DFT results

InCrO2(11-20) slab (R-3m), thickness t = 7.5 Å
functional: HSE06
remark: doubtful
work function φ: 3.54 eV

Nb5Ni, (010)-cut slab, parent-cubic {110} orientation, with a thickness of about 13 Å
functional: HISS+SOC
work function φ: 4.54 eV

LaIrIn2(001) slab (Cmcm), thickness t = 12.2 Å
functional: PBEsol
work function φ: 3.86 eV

Ta2NbW3Mo6(001) slab (Immm), thickness t = 6.7 Å
functional: HSEsol
work function φ: 4.87 eV